When Ir4CuAl2Ga (Fmm2, No. 42) is calculated with r²SCAN+SOC (remark: doubtful: it includes the strain energy of another functional's geometry), the mixing enthalpy with respect to I4/mmm Ir4CuGa3 and I4/mmm Ir4CuAl3 is 6.006 meV/atom.